Calculated properties

Calculations on perovskite MgNaF3 (Pnma) with r2SCAN meta-GGA yield a strongest infrared line of 482 cm-1, a strongest infrared line's intensity of 159 km/mol, a total infrared intensity of 1090 km/mol and a highest polar longitudinal frequency of 596 cm-1.
Calculations on Mo2Dy2O7 (I4_1/a) with r2SCAN+U and HSE06 yield a strongest infrared line of 380 cm-1, a strongest infrared line's intensity of 2969 km/mol, a total infrared intensity of 12850 km/mol and a highest polar longitudinal frequency of 684 cm-1.
With r2SCAN+rVV10 and HSE06, we obtain for Ba2MnSe3 (Pnma) a strongest infrared line of 126 cm-1, a strongest infrared line's intensity of 202 km/mol, a total infrared intensity of 1079 km/mol and a highest polar longitudinal frequency of 237 cm-1.
Calculations on CaMgP2Se6 (R3) with r2SCAN+rVV10 and r2SCAN yield a strongest infrared line of 199 cm-1, a strongest infrared line's intensity of 943 km/mol, a total infrared intensity of 2142 km/mol and a highest polar longitudinal frequency of 484 cm-1.
Calculations on AgBiF4 (P4/mmm) with r2SCAN meta-GGA yield a strongest infrared line of 98 cm-1, a strongest infrared line's intensity of 978 km/mol, a total infrared intensity of 1921 km/mol and a highest polar longitudinal frequency of 369 cm-1.
With r2SCAN+rVV10 and r2SCAN, we obtain for α-PbCsCl3 a strongest infrared line of 142 cm-1, a strongest infrared line's intensity of 1361 km/mol, a total infrared intensity of 1501 km/mol and a highest polar longitudinal frequency of 241 cm-1.
With r2SCAN+U and HSE06, we obtain for WHfO4 (Cmmm) a strongest infrared line of 330 cm-1, a strongest infrared line's intensity of 2236 km/mol, a total infrared intensity of 7393 km/mol and a highest polar longitudinal frequency of 746 cm-1.
With r2SCAN+rVV10 and r2SCAN, we obtain for Mg4Te3Se (R3m) a strongest infrared line of 252 cm-1, a strongest infrared line's intensity of 999 km/mol, a total infrared intensity of 2140 km/mol and a highest polar longitudinal frequency of 320 cm-1.
With r2SCAN meta-GGA, we obtain for Li7SbO6 (R3) a strongest infrared line of 343 cm-1, a strongest infrared line's intensity of 1074 km/mol, a total infrared intensity of 7450 km/mol and a highest polar longitudinal frequency of 784 cm-1.
With r2SCAN meta-GGA, we obtain for TiI4O12 (P-1) a strongest infrared line of 617 cm-1, a strongest infrared line's intensity of 4321 km/mol, a total infrared intensity of 21666 km/mol and a highest polar longitudinal frequency of 877 cm-1.
Calculations on ZnCdTe2 (Cm) with r2SCAN+rVV10 and r2SCAN yield a strongest infrared line of 178 cm-1, a strongest infrared line's intensity of 67.6 km/mol, a total infrared intensity of 504 km/mol and a highest polar longitudinal frequency of 193 cm-1.
Calculations on Al2SbAs (I-42d) with r2SCAN+rVV10 and r2SCAN yield a strongest infrared line of 342 cm-1, a strongest infrared line's intensity of 695 km/mol, a total infrared intensity of 1176 km/mol and a highest polar longitudinal frequency of 371 cm-1.
Calculations on β-BiKP2Se6 with r2SCAN+rVV10 and r2SCAN yield a strongest infrared line of 511 cm-1, a strongest infrared line's intensity of 455 km/mol, a total infrared intensity of 2216 km/mol and a highest polar longitudinal frequency of 524 cm-1.
With r2SCAN+rVV10 and r2SCAN, we obtain for Cd2HgSeS2 (Cmc2_1) a strongest infrared line of 246 cm-1, a strongest infrared line's intensity of 310 km/mol, a total infrared intensity of 1628 km/mol and a highest polar longitudinal frequency of 289 cm-1.
With r2SCAN meta-GGA, we obtain for Cs3IO5 (Cmcm) a strongest infrared line of 664 cm-1, a strongest infrared line's intensity of 690 km/mol, a total infrared intensity of 3066 km/mol and a highest polar longitudinal frequency of 764 cm-1.
Calculations on β-K2SO4-type Tl2SeO4 with r2SCAN meta-GGA yield a strongest infrared line of 820 cm-1, a strongest infrared line's intensity of 733 km/mol, a total infrared intensity of 3154 km/mol and a highest polar longitudinal frequency of 883 cm-1.
Calculations on Cu3P11 (Cm) with r2SCAN meta-GGA yield a strongest infrared line of 244 cm-1, a strongest infrared line's intensity of 79.2 km/mol, a total infrared intensity of 424 km/mol and a highest polar longitudinal frequency of 498 cm-1.
With r2SCAN meta-GGA, we obtain for layered RhLiO2 a strongest infrared line of 486 cm-1, a strongest infrared line's intensity of 1558 km/mol, a total infrared intensity of 2726 km/mol and a highest polar longitudinal frequency of 627 cm-1.
With r2SCAN+U and HSE06, we obtain for Ba3CrZr2O9 (C2/m) a strongest infrared line of 135 cm-1, a strongest infrared line's intensity of 3161 km/mol, a total infrared intensity of 23517 km/mol and a highest polar longitudinal frequency of 791 cm-1.
With r2SCAN meta-GGA, we obtain for natisite-type TiLi2SiO5 a strongest infrared line of 904 cm-1, a strongest infrared line's intensity of 2623 km/mol, a total infrared intensity of 7784 km/mol and a highest polar longitudinal frequency of 1054 cm-1.
Calculations on BeP2O6 (C2221) with r2SCAN meta-GGA yield a strongest infrared line of 1001 cm-1, a strongest infrared line's intensity of 1088 km/mol, a total infrared intensity of 7689 km/mol and a highest polar longitudinal frequency of 1419 cm-1.
With r2SCAN+rVV10 and r2SCAN, we obtain for ZrGeTe3Se (Cmc2_1) a strongest infrared line of 184 cm-1, a strongest infrared line's intensity of 234 km/mol, a total infrared intensity of 788 km/mol and a highest polar longitudinal frequency of 251 cm-1.
With r2SCAN meta-GGA, we obtain for Ag2Zn(SCN)4 (C2/c) a strongest infrared line of 2188 cm-1, a strongest infrared line's intensity of 1856 km/mol, a total infrared intensity of 5777 km/mol and a highest polar longitudinal frequency of 2216 cm-1.
Calculations on CrSiF6 (P-1) with r2SCAN+U and HSE06 yield a strongest infrared line of 654 cm-1, a strongest infrared line's intensity of 779 km/mol, a total infrared intensity of 2929 km/mol and a highest polar longitudinal frequency of 902 cm-1.